formula, space group, case, functional, remark, E_form [eV]
Cu2ZnHfS4, I-4, "neutral Zn-on-Hf antisite, 32-atom cell, from the pure elements", MACE-MPA-0 (machine-learned potential), -, 2.5
GaAlSb2, P3m1, "neutral Ga-on-Sb antisite defect (Ga_{Sb}) (next to 3 Al and 1 Ga), relative to the pure elements, supercell of 36 atoms", MACE-MPA-0 (machine-learned potential), -, 1.2
In4PSb3, Pmm2, "neutral In vacancy (next to 1 P and 3 Sb), 32-atom cell, from the pure elements", PBEsol, doubtful, 2.1
NbW3, P4/mmm, "neutral W vacancy (V_{W}) (next to 8 W), 32-site supercell, μ_Nb at the Nb-rich limit", r2SCAN, -, 5.0
Al3InSb4, P-43m, "neutral interstitial O (O_{i}), relative to the pure elements, supercell of 32 atoms", PBEsol, -, -2.1
SrSnP, P4/nmm, "neutral Sn interstitial, 24-atom cell, from the pure elements", r2SCAN, doubtful: it includes the strain energy of another functional's geometry, 2.2
CdPtF6, R-3, "neutral Pt vacancy (V_{Pt}), relative to the pure elements, supercell of 32 atoms", LDA, doubtful: it includes the strain energy of another functional's geometry, 10.1
WMoS2Te2, P3m1, "neutral W-on-Mo antisite defect (W_{Mo}), relative to the pure elements, supercell of 24 atoms", MACE-MPA-0+D3(BJ) (machine-learned potential), -, 0.3
In4Ga3P6As, Cm, "neutral P-on-In antisite (site 3 of 4), 28-atom cell, from the pure elements", PET-OMAD-S (machine-learned potential), -, 1.8
WMo3S8, Pmm2, "neutral S vacancy (V_{S}) (site 1 of 4), relative to the pure elements, supercell of 24 atoms", PET-OMat-S+D3(BJ) (machine-learned potential), -, 3.4
Mo3Re, P4/mmm, "neutral Mo vacancy (V_{Mo}) (next to 4 Mo and 4 Re), 32-site supercell, μ_Re at the Re-rich limit", PBEsol, -, 2.5
rhombohedral graphite (C), R-3m, "neutral C self-interstitial (C_{i}), relative to the pure elements, supercell of 32 atoms", rev-vdW-DF2, -, 7.1
Sc4SnO8, C2/m, "neutral O vacancy (V_{O}) (next to 1 Sc and 2 Sn), relative to the pure elements, supercell of 26 atoms", PBEsol, -, 4.7
SnSi4C5, R3m, "neutral Sn vacancy (V_{Sn}), relative to the pure elements, supercell of 40 atoms", PW91, doubtful: it includes the strain energy of another functional's geometry, 3.7
RhPt, R-3m, "neutral Pt vacancy (V_{Pt}), 32-site supercell, μ_Pt at the Pt-rich limit", PBEsol, -, 1.5
GaBP2, R3m, "neutral B vacancy, 28-atom cell, from the pure elements", PBEsol, -, 0.9
Li2ZrN2, P-3m1, "neutral Zr vacancy (V_{Zr}), relative to the pure elements, supercell of 45 atoms", MACE-MPA-0 (machine-learned potential), -, 9.8
In2PAs, P-4m2, "neutral P vacancy (V_{P}), relative to the pure elements, supercell of 32 atoms", PBE, doubtful: it includes the strain energy of another functional's geometry, 1.9
hcp Hf, -, "neutral interstitial N (N_{i}), relative to the pure elements, supercell of 36 atoms", PBE, doubtful: it includes the strain energy of another functional's geometry, -3.8
GaAl3O6, R3, "neutral Al vacancy (site 1 of 3), 40-atom cell, from the pure elements", MACE-MPA-0 (machine-learned potential), -, 11.9
CuPt-type InGaAs2, -, "neutral Ga-on-In antisite defect (Ga_{In}), relative to the pure elements, supercell of 28 atoms", MACE-MPA-0 (machine-learned potential), -, -0.3
SnGeSi2O8, Cmm2, "neutral Si vacancy (site 2 of 2), 24-atom cell, from the pure elements", r2SCAN, -, 14.6
Si5C2Ge3, C2, "neutral Ge-on-Si antisite defect (Ge_{Si}) (site 2 of 3), relative to the pure elements, supercell of 30 atoms", SevenNet-l3i5 (machine-learned potential), -, -0.1
Al3PAsSb, Cm, "neutral interstitial O (O_{i}), relative to the pure elements, supercell of 36 atoms", SevenNet-l3i5+D3(BJ) (machine-learned potential), -, -2.1